BaRa2In3Si3H3 (R3) was studied in r2SCAN meta-GGA, where its volume equals 24.4 Å³/atom.
La2RuScSe6 (Fm-3m) (at 1 GPa) was studied in MS2 (remark: doubtful), where its spin polarisation near the Fermi level equals -67.60 % and its largest spin moment on one atom equals 0.648 μB.